Calculated properties

When an isolated Cu adatom on Al(111) whose top layer contains Mn at a fraction of 1/4 is calculated with transition-state theory on r2SCAN+rVV10 with PBEsol's prefactor (remark: not checked against measurements; the adatom is metastable, as it's lower once it enters or rearranges the surface; the adatom is partly embedded, or the surface buckles under it; the added element's arrangement is assumed; only a scale, as the barrier is under 3 kT), the jump rate per path along the easiest diffusion direction at 25 °C is 1.1e+12 s⁻¹, the jump rate per path along the easiest diffusion direction at 100 °C is 1.5e+12 s⁻¹, the jump rate per path along the easiest diffusion direction at 250 °C is 2.2e+12 s⁻¹ and the jump rate per path along the easiest diffusion direction at 400 °C is 2.7e+12 s⁻¹.
When gaseous PtCp(OH) (name: (cyclopentadienyl)(hydroxo)platinum) is calculated with G0W0@ωB97X-D3(BJ)//ωB97X-D3(BJ) (remark: not checked against measurements), the binding energy of occupied level 13, counted from the highest, with levels of like energy grouped is 18.1 eV, the binding energy of occupied level 14, counted from the highest, with levels of like energy grouped is 18.6 eV, the binding energy of occupied level 15, counted from the highest, with levels of like energy grouped is 22.7 eV, the binding energy of occupied level 16, counted from the highest, with levels of like energy grouped is 23.5 eV, the binding energy of occupied level 17, counted from the highest, with levels of like energy grouped is 27.5 eV and the binding energy of occupied level 18, counted from the highest, with levels of like energy grouped is 29.2 eV.
We ran optB88-vdW//rev-vdW-DF2 on H2O(ads) → OH(ads) + H(ads) on Si-terminated PtSi(011), axes b < a < c, at an O precoverage of 7.6 nm⁻² (cell cross-section 1.58 nm^2) (remark: the same calculation in rev-vdW-DF2 missed its lab check on clean surfaces' barriers; the surface itself rearranges; the layer rearranges into a lower form than its reference; the layer has a lower arrangement that the search missed; counts from the reactant's rearranged layer; may include a further rebuilding of the surface) and found that its E_TS − E_IS, with the adsorbed reactant as initial state is 0.65 eV.
We ran r2SCAN+rVV10 on the removal of one surface atom as WF6(g) on F-covered W(100) at a coverage of 15.0 F atoms/nm², starting from the clean surface (0.80 nm^2 surface supercell) (remark: not checked against measurements; an upper bound; r2SCAN+rVV10's magnetism here may be an artefact) and found that its removal energy at the easiest site found, with any ligands taken from the surface is 5.79 eV.
When substitutional Cl on the O site in amorphous In-Ga-O (In:Ga = 1:2) (on a fourfold-coordinated O site with Ga neighbors at 1.88, 1.94, 2.03 and 2.07 Å in the defect-free host) is calculated with HSE06 (remark: a learned potential made the glass; not checked against measurements; one site in one model; one of its charges may have a lower form; includes a lasting rearrangement of the glass), the (-1/+1) level's depth below the conduction band minimum is -0.70 eV.
When isolated W_ad on Ta(110) (biaxial tension, ε = 3%) is calculated with transition-state theory on RPBE with r2SCAN+rVV10's prefactor (remark: not checked against measurements), the jump rate per path along the easiest diffusion direction at 25 °C is 0.0032 s⁻¹, the jump rate per path along the easiest diffusion direction at 100 °C is 3.2 s⁻¹, the jump rate per path along the easiest diffusion direction at 250 °C is 8300 s⁻¹ and the jump rate per path along the easiest diffusion direction at 400 °C is 650000 s⁻¹.
We ran ωB97M-V//r2SCAN+rVV10 on hexafluoroacetylacetone (enol) adsorbed on bare monoclinic HfO2(001) (not dissociated, surface concentration 0.95E14 cm-2) (remark: not checked against measurements; the surface is metastable, as it has a lower form; at best metastable, as a reacted form is lower in r2SCAN+rVV10; a bond of the surface opens) and found that its E_slab+ads − E_slab − E_ads,free is -3.69 eV.
We ran r2SCAN+rVV10//rev-vdW-DF2 on the reaction Al(CH3)3* → Al(CH3)2* + CH3* on Al/Cu-terminated θ-CuAl2(101) (remark: this method puts whole depositions too far uphill) and found that its reaction energy for separately adsorbed reactants and products is -0.38 eV.
When platinum diffusing by the vacancy mechanism in Ti2CN (No. 141) (ordered-alloy cell, substitutional defect at Ti as a complex with a Ti monovacancy) is calculated with PBEsol on r2SCAN geometries (remark: the same calculation in r2SCAN missed its lab check; diffusion in real samples may be far faster), the diffusion activation energy at the equilibrium vacancy concentration, bulk Ti reference is 9.46 eV.
When Be-substituted m-phase HfO2 (P21/c) with a Be cation fraction of 3.12% and a compensating O-vacancy fraction of 1.56% (on a (111) polar-phase template at 0% epitaxial strain, in its own energetically favored orientation, one Hf31BeO63 quasirandom configuration) is calculated with r2SCAN (remark: not checked against measurements; the monoclinic phase is strongly distorted), the energy above the polar Pca2_1 film is 12.1 meV per formula unit.
We ran HSE06 (partly with r2SCAN force constants) + T-matrix and Boltzmann transport on interstitial Zn in 4H-SiC (P63mc) (4H polytype, neutral, 1e20 defects/cm³, averaged over directions) (remark: the same calculation in r2SCAN missed its lab check; from a small supercell, whose images affect the defect strongly) and found that its reduction in lattice thermal conductivity at 300 K is 66 % and its defect-induced thermal resistivity at 300 K is 4.1 m K/kW.
We ran PBEsol on rutile TiO2 with 1 Pb for Ti and 2 F for O in 16 formula units (lowest arrangement found, stress-free, space group C2, the ideal rutile cell's axes a ≤ b, single domain at 0 K and fixed strain) (remark: the same calculation in r2SCAN+rVV10 missed its lab check; the rutile cell can't hold a distortion that may lower it; the cell is polar, so this may be a frozen ferroelectric's response; the gap is narrow, which makes responses unsure; undoped rutile TiO2 comes out much too soft) and found that its ε_r along c between E = −1 and +1 MV/cm is 230, its P_ind along c (E = 1 MV/cm) is 20.25 μC/cm2 and its stored energy density ∫E dP from 0 to 1 MV/cm along c is 8.17 J/cm³.